{"compound": "K2CrCl4", "space_group": "P4/mmm", "system": "u: 6.4, double counting: following, kelvin: 600", "method": "PBEsol+DMFT at 600 K with U = 6.4 eV", "magnetic ions' share of the states at the poorer edge of the gap by DMFT, taken as 0 if there is no gap or a wide band sets it [%]": 72}
{"compound": "beta-chromium(III) phosphate", "space_group": "Cmcm, #63", "system": "double counting: following, kelvin: 600", "method": "PBEsol+DMFT at 600 K", "magnetic ions' share of the states at the poorer edge of the gap by DMFT, taken as 0 if there is no gap or a wide band sets it [%]": 78, "mean lasting moment of the Cr atoms by DMFT [μB]": 3.0}
{"compound": "MnFe₂O₄ (manganese ferrite)", "space_group": "Imma, #74", "system": "double counting: following, kelvin: 600", "method": "PBEsol+DMFT at 600 K", "magnetic ions' share of the states at the poorer edge of the gap by DMFT, taken as 0 if there is no gap or a wide band sets it [%]": 27}
{"compound": "Sr₂FeTaO₆", "space_group": "I4/m, #87", "system": "double counting: following, kelvin: 600", "method": "PBEsol+DMFT at 600 K", "magnetic ions' share of the states at the poorer edge of the gap by DMFT, taken as 0 if there is no gap or a wide band sets it [%]": 6}